Calculated properties

La6AuGa in C2/m, Zn substituting for Au, 1 in 4 by DFT-PBEsol -> density of states within about 0.4 eV of the Fermi level 1.221 states/eV per atom
Zr3Pt2AuAl3 in P31m by DFT-r2SCAN -> density of states within about 0.4 eV of the Fermi level 0.484 states/eV per atom
Ba5Ga2Sb in Fmmm, K substituting for Ba (4-fold site), 1 in 20 by DFT-HSE06 -> density of states within about 0.4 eV of the Fermi level 0.765 states/eV per atom
Sc6Sb3AsSe2 in C2/m, Va_{Sc} (q = 0) defect (site 2 of 2), 36-atom supercell, elemental reference states by DFT-HSE06 (remark: doubtful: it includes the strain energy of another functional's geometry) -> formation energy 2.1 eV
LaAuGaAl2, slab model of the (100) surface, film thickness ca. 9 Å, Miller indices {100} in the underlying tetragonal lattice, In substitution at the outermost Al positions by BEEF-vdW -> work function 4.2 eV
CdZn7O8 in Pmm2, neutral Zn vacancy (site 4 of 4), 32-atom cell by DFT-r2SCAN (remark: doubtful: the moment doesn't fit the electron count, so bands are partly filled on this k-mesh) -> net spin moment of the cell 1.868 μB, largest spin moment on one atom 0.366 μB
NbCoP in Pnma, (010) surface, 7.1 Å film by DFT-r2SCAN -> ionization energy 4.4 eV
BeZnGe2As4 in I-4, (100) surface, 13.8 Å film by DFT-HSE06 -> calculated smallest direct gap 1.486 eV
IrAg2Zn8 in Immm, Au_{Ag} defect, substitution level 1/8 by mBEEF (remark: doubtful: it includes the strain energy of another functional's geometry) -> substitution energy -0.8 eV
Li2AgTlCl6 in R3 by DD-PBE0 -> calculated gap between filled and empty levels 3.452 eV
Ag2CdSiS4 in Pmn2_1, As_{S} defect (site 1 of 3), substitution level 1/16 by DFT-HSE06 -> calculated gap between filled and empty levels 0.949 eV, net spin moment of the cell 1 μB, largest spin moment on one atom 0.311 μB
ordered In2S1.5Se1.5 in Cm, Cl_{Se} defect (site 2 of 3), substitution level 1/9 by DFT-HSE06 -> calculated widest gap near the Fermi level 1.600 eV, calculated gap between filled and empty levels 0.000 eV